Simulation summary

[DFT (r2SCAN)] calcium ferrite-type CaAl2O4, at 4 GPa: electron effective mass m* = 0.86 m0
[hybrid DFT (HSE06)] rhombohedral InGa4Al2N7 (space group #160): calculated E_gap = 2.15 eV
[DFT-PBEsol] tetragonal LaPt3B (space group #99): elastic tensor component C33 = 268.9 GPa, elastic tensor component C44 = 60.01 GPa, νH = 0.338, isotropic aggregate VP = 4.302 km/s, speed of sound (shear waves, polycrystal) = 2.127 km/s, θD from elastic constants = 280.0 K
[r2SCAN+rVV10] trigonal MoW2Se3Te3 (space group #156): lattice parameter a = 3.426 angstrom, c-axis length = 20.63 angstrom, volumetric mass density = 8.578 g/cm³, mean distance to the closest neighbouring atom = 2.631 angstrom